Task: estimate the DFT (r2SCAN) result for fluorine impurity at the CSL Σ5 (310)[001] symmetric tilt boundary in fcc iridium (most stable site, solute coverage of 1 atom per 0.94 nm²).
Answer: smallest F-Ir spacing around the F solute 2.25 Å, Bader charge of solute F -0.66 e and atomic volume of the F solute (Voronoi) 17.0 Å³